Q: What does optB86b-vdW on r²SCAN geometries give for Ni migration by the interstitial mechanism in WSi2 [I4/mmm] (remark: not checked against measurements; a lower path may be missing)?
A: The barrier to migration parallel to the (001) plane is 3.77 eV and the upper-bound activation energy for migration in three dimensions is 3.89 eV.

Task: estimate the PBEsol on r²SCAN geometries result for molybdenum diffusion via vacancies in TaSi$_{2}$ [P6$_{2}$22, hexagonal] (Ta-site substitutional–vacancy pair, vacancy also on the Ta site) (remark: not checked against measurements; an upper bound; a lower path may be missing; activation energies built on it missed their lab check).
Answer: E$_{m}$ along [001] 5.74 eV, upper-bound activation energy for migration in three dimensions 5.82 eV and E$_{saddle}$,max (solute hops) − E$_{min}$ (solute–vacancy pair) 5.66 eV

Task: estimate the DFT-PBEsol result for diffusion of interstitial oxygen in 3C-SiC (path: the lowest for long-range travel, charge 0) (remark: depends on the cell's size; not checked against measurements).
Answer: diffusion energy barrier 2.60 eV, ΔV$_{m}$ (> 0 if the migration barrier rises under compression) 0.5 Å^3, minimum ∂E$_{m}$/∂ε$_{biax}$ over orientations, (001) plane, tensile strain positive -35 meV/%, strain derivative of the migration barrier for biaxial strain in the (001) plane (tensile positive), maximum over orientations 42 meV/%, lowest (signed) strain coefficient of the migration energy among orientations, under uniaxial tension along [110] -57 meV/% and upper limit over orientations of the slope of hopping barrier versus tensile strain, uniaxial loading along [110] 102 meV/%

Q: What does DFT-PBEsol give for the Y vacancy on Al-terminated D019 Al3Y(10-11) (most stable termination, unreconstructed) (remark: the same calculation in r2SCAN missed its lab check on pure metals' adatoms; its lowest form is Al vacancy plus Al on Y's site; a lower path may exist; may not be converged with the cell's size; this ideal face wouldn't be stable in equilibrium)?
A: The E$_{m}$ (∥ [010]) is 2.97 eV, the Q$_{∥}$ (E$_{f}$ + E$_{m}$) for diffusion parallel to [010], stoichiometric crystal at 300 °C is 3.52 eV and the saddle-point energy for migration along [010] relative to the path's lowest metastable state is 2.54 eV.

Task: estimate the optB86b-vdW on r²SCAN geometries result for diffusion of interstitial silicon in Ti [P6$_{3}$/mmc, hexagonal] (remark: not checked against measurements; activation energies built on it missed their lab check).
Answer: 3D migration barrier 0.18 eV

Q: What does hybrid DFT (HSE06) give for diffusion of interstitial aluminum in bixbyite In$_{2}$O$_{3}$ [Ia$\bar{3}$, cubic] (path: the lowest for long-range travel, charge +3) (remark: not checked against measurements)?
A: The diffusion energy barrier is 1.74 eV, the ΔV$_{m}$ (> 0 if the migration barrier rises under compression) is -3.6 Å^3, the minimum ∂E$_{m}$/∂ε$_{biax}$ over orientations, (001) plane, tensile strain positive is -17 meV/%, the strain derivative of the migration barrier for biaxial strain in the (001) plane (tensile positive), maximum over orientations is 67 meV/%, the lowest (signed) strain coefficient of the migration energy among orientations, under uniaxial tension along [110] is -47 meV/% and the upper limit over orientations of the slope of hopping barrier versus tensile strain, uniaxial loading along [110] is 92 meV/%.

Q: What does RPBE on r²SCAN geometries give for Ti migration by the vacancy mechanism in Ti2N [P42/mnm] (self-diffusion) (remark: not checked against measurements; activation energies built on it missed their lab check)?
A: The 3D migration barrier is 2.24 eV.

Task: estimate the RPBE result for GB diffusion of self-interstitial Al in CsCl-type NiAl along the symmetric Σ5 (310) boundary with tilt axis [001] (remark: not checked against measurements).
Answer: activation energy for migration along [001] 1.04 eV

Q: What does DFT-PBEsol give for $\mathrm{V_{Rh}}$ in Rh [Fm$\bar{3}$m, cubic] (remark: the same calculation in r2SCAN missed its lab check on diffusion in compounds, but not in pure metals)?
A: The diffusion energy barrier is 2.02 eV and the diffusion activation energy Q (E$_{f}$ + E$_{m}$) is 4.08 eV.

Task: estimate the RPBE result for Al_Os-V_Os pair in Al$_{3}$Os$_{2}$ [I4/mmm, tetragonal] (remark: the same calculation in r2SCAN missed its lab check on diffusion in compounds; uses lower magnetic states in which it wasn't relaxed).
Answer: activation energy for migration within the ab plane 2.05 eV, activation energy for diffusion in the basal plane (formation + migration), stoichiometric crystal at 300 °C 4.66 eV and E$_{m}$ (⊥ c) from the lowest metastable minimum on the path 1.83 eV

Q: What does DFT (r2SCAN) give for Ag migration by the interstitial mechanism in Mo2N [I41/amd] (remark: not checked against measurements; the host's order may not be its lowest; the perfect host can distort, which makes this less sure; a lower, rearranged form of the interstitial may be missing)?
A: The 3D migration barrier is 2.22 eV and the highest saddle-point energy along the Ag diffusion path relative to bulk Ag is 7.84 eV.

Task: estimate the optB86b-vdW on r²SCAN geometries result for iron diffusion via vacancies in Ir [Fm$\bar{3}$m, cubic] (Ir-site substitutional–vacancy pair, vacancy also on the Ir site) (remark: not checked against measurements).
Answer: 3D migration barrier 2.32 eV, E$_{saddle}$,max (solute hops) − E$_{min}$ (solute–vacancy pair) 1.44 eV and solute–vacancy binding energy (positive = attractive) -0.08 eV